r²SCAN run on SnAgNi2, (100)-oriented film, about 9 Å thick ({0001} on the underlying hexagonal axes), with Sb for the outermost Sn finished: calculated band gap Eg = 0.00 eV
HSE run on Sn2TiTe5Se (space group Cm) finished: calculated band gap Eg = 0.00 eV
r2SCAN+rVV10 run on monoclinic Mo2W2V7 (001) surface (space group C2/m), 11.4 Å film finished: calculated band gap Eg = 0.00 eV
r²SCAN run on orthorhombic PdCsCl3 (space group Ibam) finished: calculated band gap Eg = 1.74 eV
HISS run on tetragonal GaAg2BS4 (100) surface (space group I-4), 11.0 Å film finished: calculated band gap Eg = 2.54 eV
HSE run on orthorhombic CrW5Mo3 (space group Imm2) finished: calculated band gap Eg = 0.00 eV
PBEsol+DMFT run on Nb2Se (space group P4/nmm), sheet, 1 layer finished: calculated band gap Eg = 0.00 eV
GGA-PBEsol run on monoclinic Sn2Ni3CuSb (010) surface (space group Cm), 4.0 Å film finished: calculated band gap Eg = 0.00 eV
HSE run on trigonal IrKS2 (11-20) surface (space group P-3m1), 11.0 Å film finished: calculated band gap Eg = 1.38 eV
HSE12 run on IrNi2 (space group I4/mmm) finished: calculated band gap Eg = 0.00 eV
WC run on TiNiCo2Al10 (space group I4/mmm) finished: calculated band gap Eg = 0.00 eV
HSEsol run on monoclinic Hf5YN6 (010) surface (space group C2/m), 14.5 Å film finished: calculated band gap Eg = 0.00 eV
SG4 run on tetragonal Al5PdRh4 (110) surface (space group P4/mmm), 6.3 Å film finished: calculated band gap Eg = 0.00 eV
r2SCAN+rVV10 run on rhombohedral AuCo2Sc4 (0001) surface (space group R-3m), 7.1 Å film finished: calculated band gap Eg = 0.00 eV
r²SCAN run on monoclinic Ga2In2STe5 (010) surface (space group Cm), 6.2 Å film (remark: doubtful: the cells may differ in a second way, such as a distortion that only some of them made, so their differences needn't come from the stated change) finished: calculated band gap Eg = 1.43 eV
optB88-vdW run on CuSrO2, (100)-oriented film, about 9 Å thick, with Co for the outermost Cu finished: calculated band gap Eg = 0.00 eV
GW (G0W0 from r2SCAN) run on orthorhombic Al4InP4Sb (space group Imm2) finished: calculated band gap Eg = 0.91 eV
HSE03 run on monoclinic SnIn2Au3 (010) surface (space group P21/m), 7.7 Å film finished: calculated band gap Eg = 0.00 eV
GGA-PBEsol run on tetragonal SnIn2Au4Sb (100) surface (space group I4/mmm), 11.2 Å film finished: calculated band gap Eg = 0.00 eV
HSE06+D3(BJ) run on monoclinic Ti2Hf2Se7Te (space group Pm) finished: calculated band gap Eg = 0.00 eV
HSE run on Ca2Pd3 (space group P4/mbm), (100) surface, 7.0 Å film finished: calculated band gap Eg = 0.00 eV
HSE run on Al5Ga3P4As4 (space group Cm) finished: calculated band gap Eg = 1.09 eV
HSE run on MnInI3, (110)-oriented film, about 8 Å thick (on the ordered crystal's own axes), with Br for the outermost I finished: calculated band gap Eg = 3.01 eV
evGW0@r2SCAN run on orthorhombic CaRbCsH4 (space group Cmcm) finished: calculated band gap Eg = 6.10 eV